Calculations on GeSiZr2 (space group Pmn2_1) with AM05 yield a density of electronic states g(E) within roughly 0.4 eV on either side of the Fermi level of 0.316 states/eV per atom.
Calculations on ZrRh (space group Pnma) (on the lattice of ZrAl) with r2SCAN yield a λep of 0.526 and an electron mean free path at 300 K of 3.988 nm.